{"formula": "InAlAsSb", "sg": "#25", "xc": "SCAN+rVV10", "mean atomic volume [Å³ per atom]": 28.2}
{"formula": "Li2Ba2ZrSeS4", "sg": "#12", "xc": "DFT-r2SCAN", "mean atomic volume [Å³ per atom]": 24.5}